Formula	Space group	Case	Functional	Calculated electronic band gap [eV]
NbRhNi	Amm2	(010)-oriented surface, slab thickness = 5.4 Å	HSEsol	0.00